LiCa₂NpSe₄ in No. 10; r²SCAN+rVV10; b-axis hole effective mass: 0.19 m_e; effective hole mass mh parallel to [101]: 2.3 m_e; effective hole mass mh parallel to [101̄]: 27 m_e
PrRe₄Si₂ in No. 65; DFT (r2SCAN); average Bader charge of Pr: 1.60 e; average Bader charge of Re: -0.17 e; average Bader charge of Si: -0.46 e
Mg₃Pd₂As₂ in No. 57; DFT (r2SCAN); volume: 17.6 Å^3/atom
LaSc₃Zn₂ in No. 123; DFT (r2SCAN); resistivity–mean free path product along the worst axis: 68.2 ×10⁻¹⁶ Ω m²
Sc₃Ni₈Ge in No. 160; DFT (r2SCAN); lightness in the CIE L*a*b* color space: 81; CIELAB a*: 2; CIELAB yellow-blue coordinate b*: 0.00; CIELAB chroma: 2
niobium sesquioxide in No. 148; DFT (r2SCAN); me* in the ab plane: 4.3 m_e; conduction-band effective mass along c: 9.2 m_e
double perovskite lanthanum zinc titanate; DFT (r2SCAN); single-crystal elastic constant C46: -2.6 GPa
CsBrCl in No. 139; r²SCAN+rVV10; m*_DOS (electrons): 3.2 m_e; effective density of states in the conduction band at 300 K: 1.4e+20 cm⁻³; spacing of the two lowest CBs: 2.31 eV; mh*: 1.4 m_e; hole DOS effective mass: 5.3 m_e; VB effective density of states at 300 K: 3.1e+20 cm⁻³
Ag₂Sb₃S₆ in No. 12; DFT (r2SCAN); reflectivity at 450 nm: 46 %; reflectivity at 550 nm: 43 %; reflectivity at 633 nm: 39 %; reflectivity at 650 nm: 38 %
Mg2PdZn3 in R-3m; DFT (r2SCAN); unscreened plasma frequency: 6.38 eV; square root of the mean-square Fermi velocity: 9.81 ×10⁵ m/s; bulk resistivity × electron mean free path: 12.6 ×10⁻¹⁶ Ω m²; lowest free-carrier plasma energy: 5.84 eV; maximum plasma frequency: 6.64 eV; ρλ along the most favorable axis: 11.5 ×10⁻¹⁶ Ω m²
In₄SnBi in No. 51; DFT (r2SCAN); D(EF): 0.43 per eV per atom
K₃Ag₃CdBr₈ in No. 166; r²SCAN+rVV10; average electron effective mass: 0.37 m_e